- H1 Ni1 Si1 Th1 (#156): r²SCAN average interband contribution to Im(ε) in the 800–2500 nm range 24
- P2 S6 Sc1 (#146): r2SCAN+rVV10 average interband contribution to Im(ε) in the 800–2500 nm range 5.3
- Rh2 Si4 Y3 (#12): r²SCAN average interband contribution to Im(ε) in the 800–2500 nm range 29
- B1 Ca1 N1 Rh1 (#129): r²SCAN average interband contribution to Im(ε) in the 800–2500 nm range 10
- Pt2 Sc3 Zr1 (#26): r²SCAN average interband contribution to Im(ε) in the 800–2500 nm range 28
- B2 Ni1 Ru2 (#127): r²SCAN average interband contribution to Im(ε) in the 800–2500 nm range 57
- Al1 C2 Se1 Ti4 (#187): r²SCAN average interband contribution to Im(ε) in the 800–2500 nm range 34
- Hf1 Mn1 Ti1 (#74): r²SCAN average interband contribution to Im(ε) in the 800–2500 nm range 43
- lanthanum nickel borocarbide (#139): r²SCAN average interband contribution to Im(ε) in the 800–2500 nm range 12
- Cu1 Ga4 Pd1 (#140): r²SCAN average interband contribution to Im(ε) in the 800–2500 nm range 49
- Hf3 Rh4 (#148): r²SCAN average interband contribution to Im(ε) in the 800–2500 nm range 40
- B6 Ru1 Sc2 (#55): r²SCAN average interband contribution to Im(ε) in the 800–2500 nm range 17